Calculated properties

Ir2CoAl3 (P4/mmm, #123)
functional: HISS
calculated energy gap: 0.0 eV